First-principles data

With rVV10, we obtain for cubic Co8 Lu1 Ti7 (Fd-3m) (far pair) (remark: doubtful) a total magnetization of the cell of 12.86 Bohr magnetons.

With optB88-vdW, we obtain for a Ge-on-Al substitution in rhombohedral Al2 As2 Sr1 (R-3m) (1 in 14) (remark: doubtful) a total magnetization of the cell of 0.003 Bohr magnetons and a highest spin moment of any atom of 0.000 Bohr magnetons.

Calculations on a neutral Cd vacancy (site 3 of 3) in trigonal Cd3 S2 Te2 Zn1 (P3m1) (32-atom cell) with DFT (PBEsol) (remark: doubtful) yield a total magnetization of the cell of 0.114 Bohr magnetons and a highest spin moment of any atom of 0.021 Bohr magnetons.

Calculations on an As-on-Se substitution (next to 4 Zn) in trigonal Cd2 S1 Se3 Zn2 (P3m1) (1 in 12) with DD-r2SCANH (remark: doubtful: a missing or small moment may come from starting with too little spin, or none) yield a total magnetization of the cell of 0.000 Bohr magnetons and a highest spin moment of any atom of 0.000 Bohr magnetons.

With optB88-vdW, we obtain for a Ti-on-Sc substitution in tetragonal Ba2 O5 Sc2 (P4/mmm) (1 in 8) (remark: doubtful) a total magnetization of the cell of 0.179 Bohr magnetons and a highest spin moment of any atom of 0.020 Bohr magnetons.

Calculations on a Mg-on-Si substitution in beta-SiC (1 in 27) with OFR2 yield a total magnetization of the cell of 2 Bohr magnetons and a highest spin moment of any atom of 0.176 Bohr magnetons.

With DD-PBE0, we obtain for a Mo-on-Pb substitution in clausthalite (PbSe) (1 in 16) a total magnetization of the cell of 4 Bohr magnetons and a highest spin moment of any atom of 2.209 Bohr magnetons.

Calculations on a Hf-on-Ba substitution in hexagonal Ba1 Ni1 O3 (P6_3mc) (1 in 6) with optB86b-vdW yield a total magnetization of the cell of 1.999 Bohr magnetons and a highest spin moment of any atom of 0.464 Bohr magnetons.

Calculations on Ni substituting for Al in rhombohedral LaAlO3 (R-3c) (25% Ni) with DFT-LDA yield a total magnetization of the cell of 1 Bohr magnetons and a highest spin moment of any atom of 0.736 Bohr magnetons.

Calculations on a neutral As vacancy (site 5 of 8) in monoclinic ordered In0.625Ga0.375As (Pm) (32-atom cell) with DFT-LDA (remark: doubtful) yield a total magnetization of the cell of 0.000 Bohr magnetons and a highest spin moment of any atom of 0.000 Bohr magnetons.

With PBEsol0, we obtain for monoclinic As1 Cd6 S2 Se5 Zn2 (Pm) (close pair) (remark: doubtful: the k-mesh, or the interpolation on it, may be too coarse) a total magnetization of the cell of 0.500 Bohr magnetons and a highest spin moment of any atom of 0.071 Bohr magnetons.

With r2SCAN+D3(BJ), we obtain for a Bi-on-Si substitution in monoclinic Ba1 O8 Si2 Te1 (C2/m) (1 in 6) a total magnetization of the cell of 1 Bohr magnetons and a highest spin moment of any atom of 0.562 Bohr magnetons.